{"compound": "In2OY6", "space_group": "Fm-3m", "method": "PBEsol", "volumetric mass density [g/cm³]": 5.92, "signed distance to the hull of all other phases (positive above) [meV/atom]": 39, "density of states at the Fermi energy [per eV per atom]": 0.70}
{"compound": "niobium trisulfide-I", "system": "non-spin-polarized", "method": "r2SCAN+rVV10", "volumetric mass density [g/cm³]": 4.09, "cohesive energy [eV atom⁻¹]": 4.95, "experimental value": "NbS3 (distorted ZrSe3 type, P-1): density = 4.143 g/cm³"}
{"compound": "SSb2Se2", "space_group": "Pnma", "method": "r2SCAN+rVV10", "volumetric mass density [g/cm³]": 5.45, "signed distance to the hull of all other phases (positive above) [meV/atom]": 5, "cohesive energy [eV atom⁻¹]": 3.09}
{"compound": "ZrNF", "space_group": "P21/c", "method": "r2SCAN+rVV10", "volumetric mass density [g/cm³]": 5.47, "signed distance to the hull of all other phases (positive above) [meV/atom]": -89, "cohesive energy [eV atom⁻¹]": 6.78}